Simulation summary

compound, space group, method, calculated band gap [eV]
CsLuBeSe3, "Cmcm, #63", DFT-HSE06, 2.96
KV(SO4)2, C2/m, GW (G₀W₀@r2SCAN), 3.19
AgSn4(PO4)6, "P-1, #2", DFT-HSE06, 1.20
CdPtRh2O6, "Cmmm, #65", DFT-HSE06, 0.00
YAc(AsO4)2, "I-4, #82", DFT-r2SCAN, 4.70
C11H17NO, "C2, #5", DFT-HSE06, 5.04
Tl2NiAsF6, "P-1, #2", DFT-HSE06, 1.95
C8H7Cl4N2O2, P21/m, DFT-HSE06, 0.00
CeCo(PO4)2, C2/m, DFT-HSE06, 1.52
SrMgAg, "P-62m, #189", DFT-r2SCAN, 0.00
Na2PuSnCl8, P2/m, r2SCAN+rVV10, 0.19
CrMnCo2, "I4/mmm, #139", DFT-r2SCAN, 0.00
FrFe2S3, Cmcm, DFT-HSE06, 2.48
SrNi3Rh4O12, "Im-3, #204", DFT-HSE06, 0.00
HfTiSi2, Pmn21, DFT-HSE06, 0.00
C8H16CdCl4N6, "P-1, #2", DFT-HSE06, 4.89